Computed values

Within RPBE, silicon at the Σ5 (210)[001] symmetric tilt grain boundary in bcc tungsten (one solute per 0.90 nm² of boundary area) (remark: the same calculation in r2SCAN missed its lab check) is found to have a segregation energy from a substitutional site in bulk W (negative if bound) (most stable site) of -2.14 eV.